r2SCAN predicts that orthorhombic Ir1 Ru5 Tc2 (Amm2, no. 38) has a computed band gap with spin-orbit coupling of 0.00 eV.

r2SCAN gives cubic Fe1 Sb1 Ti1 (F-43m, no. 216) a computed band gap with spin-orbit coupling of 0.00 eV.

r2SCAN+rVV10 predicts that monoclinic Ba3 Pu1 S9 U2 (C2/m, no. 12) has a computed band gap with spin-orbit coupling of 0.00 eV.

HSE06 gives Ag2TeSe (Cm) a computed band gap with spin-orbit coupling of 0.00 eV.

HSE06 predicts that tetragonal As2 Ir1 La1 Ni1 (P4/nmm, no. 129) has a computed band gap with spin-orbit coupling of 0.00 eV.

r2SCAN gives orthorhombic Pt3 Rh3 Zn2 (Pmmm, no. 47) a computed band gap with spin-orbit coupling of 0.00 eV.

r2SCAN predicts that monoclinic Au5 Ba7 (C2/m, no. 12) has a computed band gap with spin-orbit coupling of 0.00 eV.

r2SCAN gives tetragonal Hf1 Pt9 Sn2 (P4/mmm, no. 123) a computed band gap with spin-orbit coupling of 0.00 eV.